HSE06+D3(BJ) predicts that HfSSe (space group P3m1) has a minimum optical phonon frequency ω_min at the Γ point (imaginary modes negative) of 24.01 1/cm.

PET-OMat-S (machine-learned potential) predicts that chalcopyrite AlCuSe2 has a minimum optical phonon frequency ω_min at the Γ point (imaginary modes negative) of 56.81 1/cm.

rVV10 predicts that CoI6Sr2 (space group C2/m) has a minimum optical phonon frequency ω_min at the Γ point (imaginary modes negative) of 28.06 1/cm.

DFT (r2SCAN) gives MnRh (space group Pm-3m) (+1.6% biaxial strain in the (110) plane) a minimum optical phonon frequency ω_min at the Γ point (imaginary modes negative) of 213.2 1/cm.